First-principles data

Crystal  Space group  Functional  Result
MnPdNi4  P4mm  MACE-MPA-0 (machine-learned potential)  elastic constant C44 111.7 GPa; Poisson's ratio (Hill average) 0.320; longitudinal speed of sound in a polycrystal 5.330 km/s; transverse speed of sound in a polycrystal 2.744 km/s; elastic Debye temperature 397.9 K
Ba3P2O2Se6  P-3m1  r²SCAN  elastic constant C44 14.94 GPa; Poisson's ratio (Hill average) 0.326; longitudinal speed of sound in a polycrystal 3.220 km/s; transverse speed of sound in a polycrystal 1.635 km/s; elastic Debye temperature 179.5 K
IrPt2AgO6  R3  GGA-PBEsol  elastic constant C44 12.72 GPa; Poisson's ratio (Hill average) 0.441; longitudinal speed of sound in a polycrystal 4.208 km/s; transverse speed of sound in a polycrystal 1.367 km/s; elastic Debye temperature 204.3 K
Ti2NbRu6Al3  P-3m1  PET-MAD-S 1.6 (machine-learned potential)  elastic constant C44 117.0 GPa; Poisson's ratio (Hill average) 0.271; longitudinal speed of sound in a polycrystal 6.345 km/s; transverse speed of sound in a polycrystal 3.557 km/s; elastic Debye temperature 487.8 K
Cu3HgCo4S8  R-3m  PET-OMat-S (machine-learned potential)  elastic constant C44 12.59 GPa; highest zone-centre vibration of the computed cell 420.5 cm⁻¹; energy of mixing from HgCoS2 and CuCoS2 in the R-3m structure 8.680 meV/atom; Poisson's ratio (Hill average) 0.352; longitudinal speed of sound in a polycrystal 4.923 km/s; transverse speed of sound in a polycrystal 2.351 km/s
LaCuNiGe2  I-4m2  PET-OMat-S (machine-learned potential)  elastic constant C44 52.27 GPa; Poisson's ratio (Hill average) 0.288; longitudinal speed of sound in a polycrystal 4.652 km/s; transverse speed of sound in a polycrystal 2.538 km/s; elastic Debye temperature 322.2 K
HfRhCuAl  F-43m  GGA-PBEsol  elastic constant C44 56.07 GPa; Poisson's ratio (Hill average) 0.388; longitudinal speed of sound in a polycrystal 4.726 km/s; transverse speed of sound in a polycrystal 2.019 km/s; elastic Debye temperature 275.1 K
Y3RhGa3Si2  P-62m  PET-OMat-S (machine-learned potential)  elastic constant C44 77.40 GPa; Poisson's ratio (Hill average) 0.233; longitudinal speed of sound in a polycrystal 5.298 km/s; transverse speed of sound in a polycrystal 3.127 km/s; elastic Debye temperature 383.9 K
BaCaAu2As2  P-3m1  MACE-MPA-0 (machine-learned potential)  elastic constant C44 24.54 GPa; Poisson's ratio (Hill average) 0.262; longitudinal speed of sound in a polycrystal 3.341 km/s; transverse speed of sound in a polycrystal 1.897 km/s; elastic Debye temperature 213.7 K
Mg3RhZn8  R3m  GGA-PBEsol  elastic constant C44 60.80 GPa; Poisson's ratio (Hill average) 0.245
Cs2CuAuI6  I4/mmm  PET-OMat-S+D3(BJ) (machine-learned potential)  elastic constant C44 2.99 GPa; Poisson's ratio (Hill average) 0.298; longitudinal speed of sound in a polycrystal 1.959 km/s; transverse speed of sound in a polycrystal 1.051 km/s; elastic Debye temperature 102.9 K
Ru2Ir2CuAl3  R-3m  PET-OMAD-S (machine-learned potential)  elastic constant C44 90.23 GPa; Poisson's ratio (Hill average) 0.297; longitudinal speed of sound in a polycrystal 5.553 km/s; transverse speed of sound in a polycrystal 2.984 km/s; elastic Debye temperature 420.9 K
WTiSiC3  P3m1  PET-OMat-S (machine-learned potential)  elastic constant C44 28.93 GPa; Poisson's ratio (Hill average) 0.362; longitudinal speed of sound in a polycrystal 6.343 km/s; transverse speed of sound in a polycrystal 2.953 km/s; elastic Debye temperature 429.4 K
ScZrSe3  P-6c2  SevenNet-0 (machine-learned potential)  elastic constant C44 22.66 GPa; Poisson's ratio (Hill average) 0.195; longitudinal speed of sound in a polycrystal 3.447 km/s; transverse speed of sound in a polycrystal 2.121 km/s; elastic Debye temperature 239.1 K
ZrAuIn  P63mc  PET-OMAD-S (machine-learned potential)  elastic constant C44 52.41 GPa; Poisson's ratio (Hill average) 0.315; longitudinal speed of sound in a polycrystal 3.793 km/s; transverse speed of sound in a polycrystal 1.972 km/s; elastic Debye temperature 241.3 K
KLaSSe  R3m  PET-MAD-S 1.6 (machine-learned potential)  elastic constant C44 22.30 GPa; Poisson's ratio (Hill average) 0.245; longitudinal speed of sound in a polycrystal 4.096 km/s; transverse speed of sound in a polycrystal 2.381 km/s; elastic Debye temperature 251.6 K